First-principles data

[LAK] Mg2SSe (space group R3m), substitutional Cd on the Mg site (Cd_Mg) (next to 3 S and 1 Se), substituted fraction x = 1/14 (remark: doubtful: it includes the strain energy of another functional's geometry): ΔE_sub = 1.37 eV
[DFT (PBE)] Sn2CGe (space group P-4m2), Sb substituting for Ge, 1 in 8: ΔE_sub = 0.45 eV
[r2SCAN+D3(BJ)] C (carbon), B substitutional (B_C) in a sheet, substituted fraction x = 1/54 (remark: doubtful): ΔE_sub = 0.61 eV
[PET-MAD-S 1.6+D3(BJ) (machine-learned potential)] Cd6S5Se (space group Cm), substitutional Zn on the Cd site (Zn_Cd) (site 1 of 6), substituted fraction x = 1/18: ΔE_sub = -0.33 eV
[DFT (PBEsol)] Hf3ZrN4 (space group P4/mmm), substitutional C on the N site (C_N) (next to 2 Hf and 4 Zr), substituted fraction x = 1/16: ΔE_sub = 1.68 eV
[DFT (PBEsol)] BN (boron nitride), substitutional Se on the N site (Se_N) in a sheet, substituted fraction x = 1/16: ΔE_sub = 5.65 eV
[vdW-DF-C09] HfSn3S2Se6 (space group P3m1), substitutional P on the Se site (P_Se) (site 3 of 6), substituted fraction x = 1/18 (remark: doubtful: it includes the strain energy of another functional's geometry): ΔE_sub = 1.94 eV
[TPSS] HfSnSe4 (space group P-3m1), substitutional Te on the Se site (Te_Se) (next to 3 Hf), substituted fraction x = 1/16 (remark: doubtful: it includes the strain energy of another functional's geometry): ΔE_sub = 0.83 eV
[DFT (PBE)] SnSi3 (space group P-4m2), substitutional In on the Sn site (In_Sn), substituted fraction x = 1/8 (remark: doubtful): ΔE_sub = 0.52 eV
[DFT-LDA] CdZn5S3Te3 (space group P3m1), substitutional P on the Te site (P_Te) (next to 1 Cd and 3 Zn), substituted fraction x = 1/9: ΔE_sub = 0.22 eV
[DFT (PBE)] body-centered cubic molybdenum, Ni substitutional (Ni_Mo), substituted fraction x = 1/32 (remark: doubtful): ΔE_sub = 0.75 eV
[PET-OMAD-S (machine-learned potential)] CuPt-ordered Ga2AsSb (space group R3m), S substituting for As, 1 in 7: ΔE_sub = -0.18 eV
[LAK] B4N3P (space group Cm), substitutional Si on the N site (Si_N) (site 2 of 3), substituted fraction x = 1/15 (remark: doubtful: it includes the strain energy of another functional's geometry): ΔE_sub = 6.94 eV
[SCAN] GaB2As3 (space group P3m1), Si substituting for B (site 1 of 2), 1 in 8 (remark: doubtful: it includes the strain energy of another functional's geometry): ΔE_sub = 0.95 eV
[DFT (PBEsol)] hexagonal ScMnO3, substitutional Zr on the Sc site (Zr_Sc) (site 1 of 2), substituted fraction x = 1/6: ΔE_sub = 0.25 eV
[PBE+D3(BJ)] 4H-zinc sulphide (space group P63mc), substitutional Se on the S site (Se_S) (site 2 of 2), substituted fraction x = 1/16 (remark: doubtful: it includes the strain energy of another functional's geometry): ΔE_sub = 0.52 eV
[DFT (PBE)] rhombohedral perovskite potassium niobate, substitutional Ta on the Nb site (Ta_Nb), substituted fraction x = 1/7: ΔE_sub = -0.52 eV
[AM05] Sc3AlN4 (space group Pm-3m), substitutional Si on the N site (Si_N) (next to 6 Sc), substituted fraction x = 1/16 (remark: doubtful: it includes the strain energy of another functional's geometry): ΔE_sub = 7.98 eV
[WC] GaAlNAs (space group R3m), substitutional Sn on the Al site (Sn_Al), substituted fraction x = 1/7 (remark: doubtful: it includes the strain energy of another functional's geometry): ΔE_sub = 0.67 eV
[r2SCAN meta-GGA] Ge2Si3C3Sn2 (space group P3m1), As substituting for Sn (3-fold site), 1 in 6: ΔE_sub = 1.64 eV
[DFT-LDA] Sb2STe2 (space group R3m), substitutional Br on the S site (Br_S), substituted fraction x = 1/7 (remark: doubtful: it includes the strain energy of another functional's geometry): ΔE_sub = -0.37 eV
[DFT (PBEsol)] LiAlO2 (space group P41212), Sn substituting for Al, 1 in 8: ΔE_sub = 5.83 eV
[r2SCAN+D3(BJ)] CaMg3H8 (space group Immm), substitutional Au on the Mg site (Au_Mg) (site 1 of 2), substituted fraction x = 1/6: ΔE_sub = 3.13 eV
[DFT (PBE)] HfZrTiN3 (space group P3m1), substitutional B on the N site (B_N) (next to 3 Hf and 3 Zr), substituted fraction x = 1/12: ΔE_sub = 2.36 eV
[SevenNet-0 (machine-learned potential)] Sr3P4 (space group Cc), Se substituting for P (8-fold site), 1 in 16: ΔE_sub = -0.38 eV
[r2SCAN meta-GGA] TaMo (space group Cmmm), substitutional Nb on the Ta site (Nb_Ta), substituted fraction x = 1/16 (remark: doubtful: it includes the strain energy of another functional's geometry): ΔE_sub = 0.04 eV
[r2SCAN+rVV10] Nb2CN (space group Pm), W substituting for Nb (site 5 of 8), 1 in 16 (remark: doubtful: it includes the strain energy of another functional's geometry): ΔE_sub = 1.92 eV
[r2SCAN+rVV10] InGaAsSb (space group Pmm2), substitutional Zn on the Ga site (Zn_Ga), substituted fraction x = 1/8 (remark: doubtful): ΔE_sub = 0.38 eV
[AM05] Cu4SbAs (space group P4mm), substitutional Ge on the As site (Ge_As), substituted fraction x = 1/4 (remark: doubtful: it includes the strain energy of another functional's geometry): ΔE_sub = 0.03 eV
[WC] C54 RuAl2, substitutional Zn on the Al site (Zn_Al), substituted fraction x = 1/16 (remark: doubtful: it includes the strain energy of another functional's geometry): ΔE_sub = 1.14 eV
[DFT (PBEsol)] SnSiO4 (space group Cmmm), Cl substituting for O (3-fold site), 1 in 16: ΔE_sub = 6.11 eV
[RPBE] ScInGa2O6 (space group R3), substitutional Hg on the In site (Hg_In), substituted fraction x = 1/4 (remark: doubtful: it includes the strain energy of another functional's geometry): ΔE_sub = 4.87 eV